Computed values

Q: What does r²SCAN give for Ni4Ca2As3P (P-4m2, no. 115)?
A: The real part of the dielectric constant at a wavelength of 633 nm is -5.3 and the imaginary part of the dielectric function at 633 nm is 9.7.

Q: What does r²SCAN give for BiNi3La3 (P63/m, no. 176)?
A: The real part of the dielectric constant at a wavelength of 633 nm is 3.4 and the imaginary part of the dielectric function at 633 nm is 20.

Task: estimate the r²SCAN+rVV10 result for NiBa2Sb2 (C2/m, no. 12).
Answer: real part of the dielectric constant at a wavelength of 633 nm 3.4 and imaginary part of the dielectric function at 633 nm 9.6

Q: What does r²SCAN give for SnNi9V2 (P4/mmm, no. 123)?
A: The real part of the dielectric constant at a wavelength of 633 nm is -11 and the imaginary part of the dielectric function at 633 nm is 38.

Q: What does r²SCAN give for Au3Y (Fm-3m, no. 225)?
A: The real part of the dielectric constant at a wavelength of 633 nm is -16 and the imaginary part of the dielectric function at 633 nm is 5.9.

Q: What does r²SCAN give for CoCu3S4 (I-42m, no. 121)?
A: The real part of the dielectric constant at a wavelength of 633 nm is -3.4 and the imaginary part of the dielectric function at 633 nm is 8.8.

Q: What does r²SCAN give for Rh2GeSb (P21/m, no. 11)?
A: The real part of the dielectric constant at a wavelength of 633 nm is 8.6 and the imaginary part of the dielectric function at 633 nm is 23.

Task: estimate the r²SCAN result for In6Zn3Sr2 (P-62m, no. 189).
Answer: real part of the dielectric constant at a wavelength of 633 nm -0.59 and imaginary part of the dielectric function at 633 nm 33

Q: What does r²SCAN give for Zr3NiN (Cmcm)?
A: The real part of the dielectric constant at a wavelength of 633 nm is -4.6 and the imaginary part of the dielectric function at 633 nm is 23.

Task: estimate the r²SCAN result for MnSc2Si3 (P63/mmc, no. 194).
Answer: real part of the dielectric constant at a wavelength of 633 nm 9.4 and imaginary part of the dielectric function at 633 nm 17

Task: estimate the r²SCAN result for ZrHf2ScAs4 (P2/m, no. 10).
Answer: real part of the dielectric constant at a wavelength of 633 nm 3.4 and imaginary part of the dielectric function at 633 nm 9.1

Q: What does r²SCAN give for RuMoB (Pnma, no. 62)?
A: The real part of the dielectric constant at a wavelength of 633 nm is 14 and the imaginary part of the dielectric function at 633 nm is 34.